DFT results

compound & space group & case & method & remark & formation energy [eV/atom] & measured \\
\hline
TiMo2 & I4/mmm & - & OFR2 & doubtful: it includes the strain energy of another functional's geometry & -0.15 & - \\
Mo4S5Se2Te & Pm & - & rVV10 & - & -0.76 & - \\
BaGe7As6P6 & P-1 & - & SCAN+rVV10 & doubtful: it includes the strain energy of another functional's geometry & -0.18 & - \\
FeNi5W2 & I4/mmm & - & TM & doubtful: it includes the strain energy of another functional's geometry & 0.08 & - \\
MnFeB2 & Amm2 & - & MS-PBEl & doubtful: it includes the strain energy of another functional's geometry & -0.41 & - \\
BaSr3La2O6 & C2 & - & hybrid DFT (HSE06) & doubtful: it includes the strain energy of another functional's geometry & -2.75 & - \\
orthorhombic perovskite SrNbO3 & - & - & MACE-MPA-0 (machine-learned potential) & - & -2.92 & - \\
W4Pt4AgAu3 & I4mm & - & PET-MAD-S 1.6 (machine-learned potential) & - & -0.06 & - \\
InAlPSb & P3m1 & - & hybrid DFT (HSE06) & - & -0.25 & - \\
TiZnIn2 & P4/mmm & - & DFT (r2SCAN) & - & -0.17 & - \\
ordered Zr0.75Ti0.25Te3 & Cm & - & r²SCAN+D3(BJ) & - & -0.77 & - \\
LaI3 & Cmcm & 2D form, 1L & r²SCAN+D3(BJ) & - & -1.98 & - \\
Ta3W3C2N4 & P3m1 & - & PET-OMAD-S (machine-learned potential) & - & -0.79 & - \\
CaGa4O7 & C2/c & - & MACE-MPA-0+D3(BJ) (machine-learned potential) & - & -2.31 & - \\
HfZrAg & P4/mmm & - & DFT (r2SCAN) & - & -0.11 & - \\
Mg6TiO8 & Fm-3m & - & DFT (PBEsol) & - & -2.83 & - \\
La3Pd2Au3 & Cmcm & - & DFT (PBEsol) & - & -0.81 & - \\
HfTiVSe6 & Cm & - & HSE06+D3(BJ) & doubtful: it includes the strain energy of another functional's geometry & -1.18 & - \\
YZr2N3 & I4/mmm & - & DFT (LDA) & doubtful: it includes the strain energy of another functional's geometry & -2.20 & - \\
Fe4Co7Pt3 & P4mm & - & AM05 & doubtful: it includes the strain energy of another functional's geometry & -0.02 & - \\
ordered K0.2Na0.8I & Immm & - & DFT (PBEsol) & - & -1.45 & - \\
In3GaAl2As6 & Cm & - & hybrid DFT (HSE06) & - & -0.46 & - \\
Al3As2Sb & P63mc & - & DFT (LDA) & doubtful: it includes the strain energy of another functional's geometry & -0.35 & - \\
MgNb2Rh3 & P4/mmm & - & BEEF-vdW & doubtful: it includes the strain energy of another functional's geometry & -0.45 & - \\
Ti3Sb & Pm-3m & - & PET-OMat-S (machine-learned potential) & - & -0.35 & - \\
Ti5Sb & Cmmm & - & TM & doubtful: it includes the strain energy of another functional's geometry & -0.30 & - \\
La2Sc3 & R-3m & - & DFT (PBEsol) & - & 0.06 & - \\
BaAg2GeSe3S & Cm & - & DFT (PBEsol) & - & -0.72 & - \\
YCo2BGe & I4mm & - & hybrid DFT (HSE06) & doubtful: it includes the strain energy of another functional's geometry & -0.35 & - \\
Cd2Sn2PSb3 & C2 & - & PET-OMAD-S (machine-learned potential) & - & -0.01 & - \\
ordered GaTe0.5Se0.5 & P2/m & - & r²SCAN+D3(BJ) & - & -0.53 & - \\
NiC2N2S2 & C2/m & - & r²SCAN+rVV10 & - & 0.03 & formation enthalpy 22.8 kcal/mol (298 K) \\